DFT results

[r2SCAN] CuAl2-type Ta2Ni [I4/mcm]: elastic constant C33 = 409.4 GPa, elastic constant C44 = 103.8 GPa, Poisson's ratio (Hill average) = 0.313, longitudinal speed of sound in a polycrystal = 4.910 km/s, transverse speed of sound in a polycrystal = 2.563 km/s, elastic Debye temperature = 342.8 K
[PBEsol] Ti3NbC2N2 [R3m, no. 160]: elastic constant C33 = 519.4 GPa, elastic constant C44 = 221.0 GPa, Poisson's ratio (Hill average) = 0.222, longitudinal speed of sound in a polycrystal = 9.612 km/s, transverse speed of sound in a polycrystal = 5.749 km/s, elastic Debye temperature = 881.9 K
[PBEsol] Au2Ni3Sn2 [R-3m, no. 166]: elastic constant C33 = 217.9 GPa, elastic constant C44 = 29.07 GPa, Poisson's ratio (Hill average) = 0.383, longitudinal speed of sound in a polycrystal = 4.024 km/s, transverse speed of sound in a polycrystal = 1.750 km/s, elastic Debye temperature = 236.4 K
[PBEsol] Li4IrO5 [I4/m]: elastic constant C33 = 334.9 GPa, elastic constant C44 = 76.56 GPa, Poisson's ratio (Hill average) = 0.210
[PBEsol] Sr2IrN2 [I4/mmm, no. 139]: elastic constant C33 = 206.4 GPa, elastic constant C44 = 32.45 GPa, Poisson's ratio (Hill average) = 0.267, longitudinal speed of sound in a polycrystal = 4.360 km/s, transverse speed of sound in a polycrystal = 2.458 km/s, elastic Debye temperature = 307.8 K
[optB88-vdW] SrGeF6 [R-3m, no. 166]: elastic constant C33 = 165.9 GPa, elastic constant C44 = 26.15 GPa, Poisson's ratio (Hill average) = 0.326, longitudinal speed of sound in a polycrystal = 4.816 km/s, transverse speed of sound in a polycrystal = 2.446 km/s, elastic Debye temperature = 349.6 K
[r2SCAN] Sc4FeZn3 [P4/mmm, no. 123]: elastic constant C33 = 117.4 GPa, elastic constant C44 = 69.88 GPa, Poisson's ratio (Hill average) = 0.269, longitudinal speed of sound in a polycrystal = 5.536 km/s, transverse speed of sound in a polycrystal = 3.112 km/s, elastic Debye temperature = 396.5 K
[PBEsol] Tl2WBr6 [I4/m, no. 87]: elastic constant C33 = 24.73 GPa, elastic constant C44 = 4.51 GPa, Poisson's ratio (Hill average) = 0.377, longitudinal speed of sound in a polycrystal = 1.969 km/s, transverse speed of sound in a polycrystal = 0.875 km/s, elastic Debye temperature = 95.63 K
[PBEsol] CaScSb [I4/mmm, no. 139]: elastic constant C33 = 103.6 GPa, elastic constant C44 = 28.07 GPa, Poisson's ratio (Hill average) = 0.259, longitudinal speed of sound in a polycrystal = 4.653 km/s, transverse speed of sound in a polycrystal = 2.655 km/s, elastic Debye temperature = 293.9 K
[PBEsol] ordered In0.8Al0.2P0.2As0.8 [I-4m2, no. 119]: elastic constant C33 = 85.83 GPa, elastic constant C44 = 39.10 GPa, Poisson's ratio (Hill average) = 0.289, Vickers hardness (empirical estimate) = 4.505 GPa, longitudinal speed of sound in a polycrystal = 4.429 km/s, transverse speed of sound in a polycrystal = 2.412 km/s
[PBEsol] PtNi12Sb3 [P4/mmm, no. 123]: elastic constant C33 = 285.3 GPa, elastic constant C44 = 98.83 GPa, Poisson's ratio (Hill average) = 0.320
[HSE06] WMn2 [P63/mmc, no. 194]: elastic constant C33 = 588.1 GPa, elastic constant C44 = 62.92 GPa, Poisson's ratio (Hill average) = 0.382
[PBEsol] ZrCoZn [P-62m, no. 189]: elastic constant C33 = 166.9 GPa, elastic constant C44 = 75.58 GPa, Poisson's ratio (Hill average) = 0.380, longitudinal speed of sound in a polycrystal = 5.066 km/s, transverse speed of sound in a polycrystal = 2.229 km/s, elastic Debye temperature = 304.8 K
[PBEsol] Ru4IrNi2 [P3m1, no. 156]: elastic constant C33 = 555.6 GPa, elastic constant C44 = 112.1 GPa, Poisson's ratio (Hill average) = 0.300
[PBEsol] Y3Sc4N7 [I4mm]: elastic constant C33 = 379.2 GPa, elastic constant C44 = 141.6 GPa, Poisson's ratio (Hill average) = 0.198
[PBEsol] anti-CdI2-type Ta2C: elastic constant C33 = 525.3 GPa, elastic constant C44 = 138.3 GPa, Poisson's ratio (Hill average) = 0.268, longitudinal speed of sound in a polycrystal = 5.570 km/s, transverse speed of sound in a polycrystal = 3.136 km/s, elastic Debye temperature = 435.0 K
[r2SCAN] Ca3PdAl3Ge2 [P-62m, no. 189]: elastic constant C33 = 137.9 GPa, elastic constant C44 = 68.09 GPa, Poisson's ratio (Hill average) = 0.209, longitudinal speed of sound in a polycrystal = 5.833 km/s, transverse speed of sound in a polycrystal = 3.536 km/s, elastic Debye temperature = 425.8 K
[PBEsol] ordered KO3I0.5Br0.5 [R3m, no. 160]: elastic constant C33 = 26.30 GPa, elastic constant C44 = 16.34 GPa, highest zone-centre vibration of the computed cell = 774.6 cm⁻¹, Poisson's ratio (Hill average) = 0.225, longitudinal speed of sound in a polycrystal = 3.372 km/s, transverse speed of sound in a polycrystal = 2.008 km/s
[PBEsol] TaZn3 [P63/mmc]: elastic constant C33 = 276.1 GPa, elastic constant C44 = 69.03 GPa, Poisson's ratio (Hill average) = 0.275, longitudinal speed of sound in a polycrystal = 4.815 km/s, transverse speed of sound in a polycrystal = 2.684 km/s, elastic Debye temperature = 365.2 K
[r2SCAN] PdPt2Si2 [P4/mbm]: elastic constant C33 = 237.7 GPa, elastic constant C44 = 41.55 GPa, Poisson's ratio (Hill average) = 0.405, longitudinal speed of sound in a polycrystal = 4.559 km/s, transverse speed of sound in a polycrystal = 1.819 km/s, elastic Debye temperature = 252.4 K
[PBEsol] Ba2MgS2I2 [I4/mmm, no. 139]: elastic constant C33 = 54.48 GPa, elastic constant C44 = 13.82 GPa, Poisson's ratio (Hill average) = 0.266, longitudinal speed of sound in a polycrystal = 3.622 km/s, transverse speed of sound in a polycrystal = 2.046 km/s, elastic Debye temperature = 216.5 K
[PBEsol] Pd5Au2Te [I4/mmm, no. 139]: elastic constant C33 = 193.5 GPa, elastic constant C44 = 59.83 GPa, Poisson's ratio (Hill average) = 0.412, longitudinal speed of sound in a polycrystal = 4.014 km/s, transverse speed of sound in a polycrystal = 1.549 km/s, elastic Debye temperature = 207.9 K
[PBEsol] CaMgAu4In2 [R-3m, no. 166]: elastic constant C33 = 83.29 GPa, elastic constant C44 = 17.31 GPa, Poisson's ratio (Hill average) = 0.386, longitudinal speed of sound in a polycrystal = 3.067 km/s, transverse speed of sound in a polycrystal = 1.321 km/s, elastic Debye temperature = 164.8 K
[PBEsol] NaLiTe [P4/nmm]: elastic constant C33 = 41.80 GPa, elastic constant C44 = 14.52 GPa, Poisson's ratio (Hill average) = 0.249, longitudinal speed of sound in a polycrystal = 3.547 km/s, transverse speed of sound in a polycrystal = 2.050 km/s, elastic Debye temperature = 233.6 K